* initially clean buckled-dimer Si(100)-p(2×2) with 13.5 F atoms added per nm², one impact of a neutral 25 eV Ne atom, normal incidence at 0 K, aimed 0.1 Å off the highest Si, the path missing an F 0.8 Å above the top by 1.30 Å and a second F 0.6 Å above the top by 1.50 Å: r2SCAN+rVV10 on r2SCAN geometries (remark: not checked against measurements; one trajectory, not a mean) lasting energy change (of the relaxed slab and whatever left it, at rest, over the untouched slab and the free projectile) 3.39 eV